When the (10-10) face of CaCu5-type ThFe₅ (Fe-terminated, with 2 Fe beneath and, on the other side, ThFe-terminated, with Fe beneath) is calculated with r2SCAN meta-GGA, the γ_avg is 1.89 J/m^2 and the mean surface stress (fxx + fyy)/2 (tension positive) is 1.7 N/m. We ran r2SCAN meta-GGA on the (112) face of HfZr₃O₈ (space group I-42m, no. 121) (terminated by 2 O, with 2 O and HfZr₃ beneath) and found that its γ_avg is 1.29 J/m^2, its occupied surface-state energy referenced to the valence band top is 0.50 eV and its mean surface stress (fxx + fyy)/2 (tension positive) is 4.9 N/m. When the (100) face of Sc₅As₂Se (space group Pnma, no. 62) (terminated by 2 Sc, with Se beneath and, on the other side, terminated by 2 As, with Sc beneath) is calculated with r2SCAN meta-GGA, the γ_avg is 1.16 J/m^2 and the mean surface stress (fxx + fyy)/2 (tension positive) is 1.2 N/m. When the (211) face of Ca₃Ni₄Ga₄ (space group I-43m, no. 217) (Ga-terminated, with 2 Ga beneath and, on the other side, CaNiGa-terminated, with 2 Ni beneath) is calculated with r2SCAN meta-GGA, the γ_avg is 1.29 J/m^2 and the mean surface stress (fxx + fyy)/2 (tension positive) is 0.9 N/m. We ran r2SCAN meta-GGA on the (101) surface of Fe5SiB2 (space group I4/mcm) (ending in Si over Fe and, on the other side, ending in Fe over B) and found that its γ_avg is 2.66 J/m^2 and its mean surface stress (fxx + fyy)/2 (tension positive) is 2.3 N/m. We ran r2SCAN meta-GGA on the (010) face of HfTi₂O (space group Cmmm, no. 65) (Ti-terminated, with Ti beneath and, on the other side, HfO-terminated, with Ti beneath) and found that its γ_avg is 2.54 J/m^2 and its mean surface stress (fxx + fyy)/2 (tension positive) is 1.5 N/m. We ran r2SCAN+U on the (001) face of CaV₂O₄ (space group C222₁, no. 20) (CaO-terminated, with O beneath and, on the other side, O-terminated, with V beneath) and found that its γ_avg is 1.55 J/m^2, its occupied surface-state energy referenced to the valence band top is 0.33 eV, its offset of the empty surface band minimum below the bulk CBM is 0.22 eV and its mean surface stress (fxx + fyy)/2 (tension positive) is -0.4 N/m. We ran r2SCAN meta-GGA on the (111) face of ScRh₃C (space group Pm-3m, no. 221) (C-terminated, with ScRh₃ beneath and, on the other side, ScRh₃-terminated, with C beneath) and found that its γ_avg is 2.10 J/m^2 and its mean surface stress (fxx + fyy)/2 (tension positive) is 2.0 N/m. When the (11-20) face of NaLi₂Ru₆O₁₂ (space group P-6, no. 174) (terminated by Li (out of NaLi₂), with O beneath and, on the other side, terminated by NaLi (out of NaLi₂), with O beneath) is calculated with r2SCAN meta-GGA, the γ_avg is 1.38 J/m^2 and the mean surface stress (fxx + fyy)/2 (tension positive) is 0.1 N/m. When the (110) face of HfZr₄TiSi₄ (space group P4/m, no. 83) (Zr-terminated, with HfTi beneath and, on the other side, Si-terminated, with Zr₂Si₂ beneath) is calculated with r2SCAN meta-GGA, the γ_avg is 2.30 J/m^2 and the mean surface stress (fxx + fyy)/2 (tension positive) is 1.8 N/m. We ran r2SCAN meta-GGA on the (101) surface of Ni2O(PO4) (space group I41/amd) (ending in half a plane of O over O and 3 Ni and, on the other side, ending in half a plane of O over 3 O) and found that its γ_avg is 1.62 J/m^2 and its mean surface stress (fxx + fyy)/2 (tension positive) is 1.2 N/m. We ran r2SCAN meta-GGA on the (111) face of B2 RuAl (Al-terminated, with Ru beneath and, on the other side, Ru-terminated, with Al beneath) and found that its γ_avg is 3.11 J/m^2 and its mean surface stress (fxx + fyy)/2 (tension positive) is 1.8 N/m. When the (0001) face of DyZn₅ (space group P6/mmm, no. 191) (terminated by 3 Zn, with DyZn₂ beneath and, on the other side, DyZn₂-terminated, with 3 Zn beneath) is calculated with r2SCAN meta-GGA, the γ_avg is 1.32 J/m^2 and the mean surface stress (fxx + fyy)/2 (tension positive) is 2.9 N/m. We ran r2SCAN+rVV10 on the (0001) surface of Tb5Sb3 (space group P63/mcm) (ending in Tb3Sb3 over 2 Tb and, on the other side, ending in 2 Tb over Tb3Sb3) and found that its γ_avg is 1.13 J/m^2 and its mean surface stress (fxx + fyy)/2 (tension positive) is 1.1 N/m. When the (0001) face of Sc₂Fe₃Al (space group P6₃/mmc, no. 194) (Al-terminated, with Sc beneath and, on the other side, Sc-terminated, with 3 Fe beneath) is calculated with r2SCAN meta-GGA, the γ_avg is 1.99 J/m^2 and the mean surface stress (fxx + fyy)/2 (tension positive) is 2.6 N/m. We ran r2SCAN meta-GGA on the (100) face of Sr₄YIn₅ (space group P4/mmm, no. 123) (terminated by In (out of 5 In), with Sr₄Y beneath and, on the other side, terminated by 4 In (out of 5 In), with Sr₄Y beneath) and found that its γ_avg is 0.90 J/m^2 and its mean surface stress (fxx + fyy)/2 (tension positive) is 0.2 N/m. When the (111) face of AgInCr₄Se₈ (space group F-43m, no. 216) (terminated by half a layer of Cr, with Ag beneath and, on the other side, terminated by half a layer of Cr, with In beneath) is calculated with r2SCAN meta-GGA, the γ_avg is 0.75 J/m^2 and the mean surface stress (fxx + fyy)/2 (tension positive) is -0.1 N/m. When the (001) face of Sn₂S₃ (space group P2₁/m, no. 11) (Sn-terminated, with S beneath and, on the other side, S-terminated, with Sn beneath) is calculated with r2SCAN+rVV10, the γ_avg is 0.32 J/m^2 and the mean surface stress (fxx + fyy)/2 (tension positive) is 0.6 N/m. When the (001) surface of MoMnAs2 (space group Pmn21) (ending in As over Mo and, on the other side, ending in As over Mn) is calculated with r2SCAN meta-GGA, the γ_avg is 1.35 J/m^2 and the mean surface stress (fxx + fyy)/2 (tension positive) is -0.1 N/m. When the (001) face of Y₂MgVO₆ (space group P2₁/c, no. 14) (Y₂O₂-terminated, with 2 O beneath and, on the other side, terminated by 2 O, with MgV beneath) is calculated with r2SCAN+U, the γ_avg is 1.57 J/m^2, the occupied surface-state energy referenced to the valence band top is 0.54 eV and the mean surface stress (fxx + fyy)/2 (tension positive) is 0.9 N/m. When the (021) face of Ir₂Zn₂B (space group Cmcm, no. 63) (Zn-terminated, with Zn and Zn beneath and, on the other side, Zn-terminated, with Zn and IrZn beneath) is calculated with r2SCAN meta-GGA, the γ_avg is 1.64 J/m^2 and the mean surface stress (fxx + fyy)/2 (tension positive) is 2.3 N/m. When the (110) face of MgCd₃Te₄ (space group P-43m, no. 215) (Cd₂Te₂-terminated, with MgCdTe₂ beneath and, on the other side, MgCdTe₂-terminated, with Cd₂Te₂ beneath) is calculated with r2SCAN+rVV10, the γ_avg is 0.40 J/m^2 and the mean surface stress (fxx + fyy)/2 (tension positive) is 0.3 N/m. When the (001) face of HfTi₃N (space group Pmn2₁, no. 31) (terminated by half a layer of N, with HfTi₃ beneath) is calculated with r2SCAN meta-GGA, the γ_avg is 2.47 J/m^2 and the mean surface stress (fxx + fyy)/2 (tension positive) is 1.1 N/m. When the (100) surface of V9Te8 (space group P1) (ending in 2 Te over V) is calculated with r2SCAN meta-GGA, the γ_avg is 0.27 J/m^2 and the mean surface stress (fxx + fyy)/2 (tension positive) is 0.4 N/m. When the (101) face of BaMg₂InGa (space group I4mm, no. 107) (terminated by half a layer of Ba, with Mg beneath) is calculated with r2SCAN meta-GGA, the γ_avg is 0.81 J/m^2 and the mean surface stress (fxx + fyy)/2 (tension positive) is 0.4 N/m. We ran r2SCAN meta-GGA on the (101) face of Zr₂NiPdCu₂In₂ (space group P-4m2, no. 115) (terminated by 2 In, with NiPd beneath and, on the other side, terminated by 2 Cu, with 2 Zr beneath) and found that its γ_avg is 1.77 J/m^2 and its mean surface stress (fxx + fyy)/2 (tension positive) is 1.1 N/m. We ran r2SCAN meta-GGA on the (0001) face of Cr₅Al₂C₃ (space group R-3m, no. 166) (Cr-terminated, with C and Cr beneath and, on the other side, Al-terminated, with Cr and C beneath) and found that its γ_avg is 2.26 J/m^2 and its mean surface stress (fxx + fyy)/2 (tension positive) is -0.5 N/m. When the (013) face of Ag₂MgInF₇ weberite (terminated by 3 F, with Ag₃In beneath and, on the other side, terminated by 2 F, with F beneath) is calculated with r2SCAN meta-GGA, the γ_avg is 0.58 J/m^2, the occupied surface-state energy referenced to the valence band top is 0.70 eV and the mean surface stress (fxx + fyy)/2 (tension positive) is 0.7 N/m. When the (001) surface of La2Rh2Ga (space group Cmce) (ending in half a plane of La over Ga and, on the other side, ending in half a plane of La over 2 Rh) is calculated with r2SCAN meta-GGA, the γ_avg is 1.11 J/m^2 and the mean surface stress (fxx + fyy)/2 (tension positive) is 1.9 N/m. We ran r2SCAN meta-GGA on the (10-10) surface of YScAg2Sn2 (space group P3m1) (ending in Sc (out of YSc) over AgSn and, on the other side, ending in Y (out of YSc) over AgSn) and found that its γ_avg is 1.40 J/m^2 and its mean surface stress (fxx + fyy)/2 (tension positive) is -0.5 N/m. We ran r2SCAN meta-GGA on the (011) face of TiW (space group Amm2, no. 38) (Ti-terminated, with Ti and 2 W beneath and, on the other side, TiW-terminated, with W beneath) and found that its γ_avg is 2.74 J/m^2 and its mean surface stress (fxx + fyy)/2 (tension positive) is 2.5 N/m. When the (110) face of Cu₂Ga₂Te₃Se (space group C2, no. 5) (Se-terminated, with Ga beneath and, on the other side, Cu-terminated, with Te and Cu beneath) is calculated with r2SCAN+rVV10, the γ_avg is 0.57 J/m^2 and the mean surface stress (fxx + fyy)/2 (tension positive) is 0.1 N/m.